formula; space group; case; functional; remark; result
anticotunnite Li2O; -; (001) face; DFT (r2SCAN); -; surface energy 0.7 J m-2
KIn2PTe2; P-4m2; (001) surface; r2SCAN+rVV10; -; ionisation energy 2.5 eV
triclinic Ga5Al3O12; P1; -; hybrid DFT (HSE06); -; average volume per atom 10 Å3/atom
rhombohedral Nd3Th4N7; R3; (21-31) face; DFT (r2SCAN); -; surface energy 1.5 J m-2
monoclinic Zr3TiO8; P21; (001) face; r2SCAN+rVV10; -; surface energy 1.7 J m-2
monoclinic Ba4Ca2YAgHf8O24; Pm; -; DFT (r2SCAN); -; average volume per atom 14 Å3/atom
cubic Sr2ZrGeO6; Fm-3m; (100) face; DFT (r2SCAN); -; surface energy 1.3 J m-2
rhombohedral PtTe; R-3m; -; r2SCAN+D4; -; bulk modulus B0 50 GPa
trigonal Sc2PdB3C3Bi; P3; -; DFT (r2SCAN); -; bulk modulus B0 119 GPa
orthorhombic TbB3O6; Pca21; -; hybrid DFT (HSE06); 4f levels left out; calculated electronic band gap 7.4 eV
Y9CdTaMo5O32; P2; -; DFT (PBEsol); -; formation energy per atom -2.9 eV/atom
TmCuO2; R-3m; temperature: 300, mass of: Tm, mass: 27.0; Boltzmann equation in r2SCAN+U, with Tm's mass set to 27; -; "Tr(κph)/3 at T = 300 K from the phonon Boltzmann equation at the r2SCAN+U level, with one atomic species assigned a different mass 27.47 W m⁻¹ K⁻¹; κL along the highest-κL direction with one element's mass modified (BTE, r²SCAN+U, 300 K) 30.59 W m⁻¹ K⁻¹; smallest principal value of the lattice thermal conductivity tensor at 300 K from the Boltzmann transport equation with r²SCAN+U and a modified mass for one element 25.91 W m⁻¹ K⁻¹; ratio of highest to lowest directional lattice thermal conductivity at 300 K from the Boltzmann transport equation with r2SCAN+U and a modified atomic mass for one element 1.18; isotopically pure κ_lat at 300 K (orientational average, phonon BTE, r²SCAN+U, mass substitution on one element) 28.22 W m⁻¹ K⁻¹; average frequency-normalised phonon broadening at 300 K from Boltzmann transport in r2SCAN+U with a modified mass for one element 1.10 %"